Formula & Symmetry & System & Theory & Remark & Result \\
\hline
rhombohedral BiMnO3 & #161 & - & SevenNet-l3i5 (machine-learned potential) & doubtful: it includes the strain energy of another functional's geometry & energy relative to the R3m phase -33.04 meV atom⁻¹ \\
4H-SiC & - & started as P63mc & PW91 & - & energy relative to the R3m phase 0.35 meV atom⁻¹ \\
2H-GeC & - & started as wurtzite & AM05 & doubtful: it includes the strain energy of another functional's geometry & energy relative to the R3m phase 2.83 meV atom⁻¹ \\
Pb2SSe & P4/mmm & - & PW91 & doubtful: it includes the strain energy of another functional's geometry & energy relative to the R3m phase -216.2 meV atom⁻¹ \\
2H-ZnS & - & started as wurtzite & rev-vdW-DF2 & doubtful: it includes the strain energy of another functional's geometry & energy relative to the R3m phase 1.97 meV atom⁻¹ \\
trigonal ordered Cd0.5Zn0.5S & #156 & - & PET-OMat-S+D3(BJ) (machine-learned potential) & - & energy relative to the R3m phase 1.11 meV atom⁻¹ \\
orthorhombic ZnGeN2 & - & - & PBE & - & energy relative to the R3m phase -179.8 meV atom⁻¹ \\
tetragonal CdMnTe2 & #123 & - & PBE & not the ground state & energy relative to the R3m phase 131.8 meV atom⁻¹; Poisson's ratio νH in the Hill approximation 0.295; isotropic aggregate VP 3.501 km s⁻¹; shear sound speed (polycrystalline) 1.888 km s⁻¹; θD from the mean sound velocity 209.8 K \\
delafossite CuAlO2 & #166 & - & rigid-ion Morse (force field) & - & energy relative to the R3m phase 51.69 meV atom⁻¹ \\
monoclinic InSe & - & - & r2SCAN+D3(BJ) & doubtful: it includes the strain energy of another functional's geometry & energy relative to the R3m phase 22.55 meV atom⁻¹ \\
CdSnO3 & Pnma & - & PBEsol & - & energy relative to the R3m phase -214.3 meV atom⁻¹ \\
tetragonal SrTiO3 & #99 & - & WC & doubtful: it includes the strain energy of another functional's geometry & energy relative to the R3m phase -2.61 meV atom⁻¹ \\
tetragonal LiNbO3 & #99 & - & TPSS & doubtful: it includes the strain energy of another functional's geometry & energy relative to the R3m phase -14.57 meV atom⁻¹ \\
hexagonal GeSb2Te4 & R-3m & - & rev-vdW-DF2 & - & energy relative to the R3m phase 105.6 meV atom⁻¹ \\
KNbO3 & Amm2 & started as Pm & MACE-MPA-0 (machine-learned potential) & - & energy relative to the R3m phase 0.01 meV atom⁻¹ \\
trigonal ordered Cd0.5Zn0.5Se & #156 & - & LDA & - & energy relative to the R3m phase 3.45 meV atom⁻¹ \\
SnGe & F-43m & - & PBEsol & - & energy relative to the R3m phase -59.15 meV atom⁻¹ \\
InTe & P63/mmc & - & LDA & doubtful: it includes the strain energy of another functional's geometry & energy relative to the R3m phase -1.97 meV atom⁻¹ \\
β-GeTe & - & - & AM05 & doubtful: it includes the strain energy of another functional's geometry & energy relative to the R3m phase 10.48 meV atom⁻¹ \\
wurtzite Si0.5Ge0.5 & - & - & PBE & - & energy relative to the R3m phase 15.33 meV atom⁻¹ \\
cubic BaTiO3 & - & - & PBEsol & - & energy relative to the R3m phase 5.42 meV atom⁻¹ \\
rhombohedral ordered Mg0.5Zn0.5O & #166 & - & PW91 & doubtful: it includes the strain energy of another functional's geometry & energy relative to the R3m phase 25.90 meV atom⁻¹ \\
hexagonal BiP & #186 & - & PBEsol & - & energy relative to the R3m phase 179.3 meV atom⁻¹ \\
tetragonal ordered Mg0.5Cd0.5Te & #115 & - & optB88-vdW & - & energy relative to the R3m phase 0.57 meV atom⁻¹ \\